single Co adatom on a 1-ML pseudomorphic Pd overlayer on Cu(100) by r²SCAN+rVV10 (remark: probably depends on the cell's size; the added element's arrangement is assumed) -> distance to the nearest Pd atom (at the easiest hop's saddle) 2.40 Å, height above the clean surface's outermost atom (at the easiest hop's saddle) 1.72 Å, Bader charge (at the easiest hop's saddle) 0.52 e, magnitude of its Hirshfeld spin moment (at the easiest hop's saddle) 2.52 μB